Simulation summary

GGA-PBEsol predicts that Al3In2P4As [#160] has a mean atomic volume of 23 A^3/atom.
r²SCAN predicts that the calcium lanthanum copper arsenide CaLaCu2As2 [#164] has a direction-averaged ω_p of 2.650 eV, a basal-plane Drude plasma energy ħω_p of 3.118 eV, an intraband plasma energy for polarisation parallel to the c axis of 1.271 eV, a ⟨ρλ⟩ (orientational average) of 29.04 10⁻¹⁶ Ω m², a product of resistivity and electron mean free path in the ab plane of 21.19 10⁻¹⁶ Ω m² and a ρ_0λ along c of 112.2 10⁻¹⁶ Ω m².
GGA-PBEsol predicts that Ti2ZnSn intermetallic [#139] has a mean atomic volume of 17 A^3/atom.
HSE gives Mg3CdS2Te2 [#6] a calculated min. direct gap of 1.848 eV.
SevenNet-l3i5 (machine-learned potential) gives CoNi3Pd2 intermetallic [#10] a mean atomic volume of 13 A^3/atom.
PET-MAD-S 1.6+D3(BJ) (machine-learned potential) predicts that PbHg2ZnTe3S [Pmm2] has a mean atomic volume of 33 A^3/atom.
HSE12 gives Nb3Ti2Mo4 intermetallic [#164] (on the lattice of Nb3W2Mo4) a calculated bandgap of 0.0 eV.
SevenNet-l3i5 (machine-learned potential) gives HfCoZn intermetallic [#63] a mean atomic volume of 15 A^3/atom.
GGA-PBEsol gives Al4NP3 [#38] (+0.75% biaxial strain in the (001) plane) a lattice constant a of 3.687 Å, a cell parameter along the b axis of 7.439 Å, a unit cell dimension c of 10.26 Å, a mass density of 2.535 g/cm3, a mean nearest-neighbour distance of 2.147 Å and a shortest center-to-vertex distance in the N coordination polyhedron of 1.971 Å.
GGA-PBEsol predicts that Pt2Pd3Li intermetallic [#123] has a D(E) averaged from about 0.4 eV below to about 0.4 eV above E_F of 1.181 states/eV per atom and a highest zone-center phonon frequency of the computed cell of 439.5 cm^-1.
r2SCAN+D3(BJ) predicts that CuF3 (copper(III) fluoride) [#12] (remark: without LO-TO splitting) has an ω_max(Γ) of 518 cm^-1.
PBEsol+SOC gives TaV2Pd9 [P-3m1] a net magnetic moment μ of 0.3 μB/atom.
MS-PBEl predicts that Nb6C2ON3 [#8] (+1.2% biaxial strain in the (001) plane) has a D(E) averaged from about 0.4 eV below to about 0.4 eV above E_F of 0.152 states/eV per atom.
PET-MAD-S 1.6 (machine-learned potential) predicts that YInW2O8 [P-3m1] has a Hill shear modulus of 12.50 GPa, an aggregate Young's modulus Y (VRH) of 33.69 GPa, a C11 of 66.44 GPa, a C12 of 34.55 GPa, a C13 of 22.28 GPa and a C33 of 47.93 GPa.
r²SCAN gives CoPt7 [Fm-3m] a maximum spin magnetic moment on a single atom of 2.363 μ_B.
PBE0+SOC gives the scandium copper hafnium sulfide ScCuHfS4 [#74] a calculated min. direct gap of 1.554 eV.
PET-MAD-S 1.6 (machine-learned potential) predicts that SnNa2GeCl6 [#146] has a mean atomic volume of 30 A^3/atom.
BEEF-vdW gives PbSe [R-3m] (remark: doubtful: it relaxed to a cell whose proportions differ from the given one's by over 8%) a frequency of the lowest Γ-point optical mode (negative values denote imaginary frequencies) of 19.30 cm^-1.
r²SCAN gives GeAl2O4 [Ama2] a mean atomic volume of 14 A^3/atom.
Measurements on AlSb (F-43m) find a thermal conductivity of 0.6 W/(cm K), or 60 W/(m K) (298 K, lattice part). Measurements on AlSb (cubic, F-43m) find a thermal conductivity of 0.57 W/(cm K) (300 K). Measurements on AlSb (zincblende, F-43m) find a thermal conductivity of 0.59 W/(cm K). PET-MAD-S 1.6 (machine-learned potential) gives wurtzite aluminum antimonide [#186] a lattice thermal conductivity at room temperature, averaged over x, y and z of 48.66 W/m-K, a lattice contribution to the thermal conductivity normal to the c axis at room temperature of 48.40 W/m-K, a c-axis lattice thermal conductivity at room temperature of 49.18 W/m-K and a mean κ_lat of the monoisotopic crystal at room temperature of 50.64 W/m-K.
SCAN0 predicts that Sc2InN3 [Pmmm] has a calculated min. direct gap of 2.851 eV.
HSE gives the platinum germanide Pt5Ge [#12] a frequency of the lowest Γ-point optical mode (negative values denote imaginary frequencies) of 32.97 cm^-1.
r2SCAN+D3(BJ)-ATM predicts that WGa3 intermetallic [#25] has a mean atomic volume of 15 A^3/atom.
r²SCAN gives SrTiIr [P4/nmm] a formation enthalpy of -0.6 eV per atom.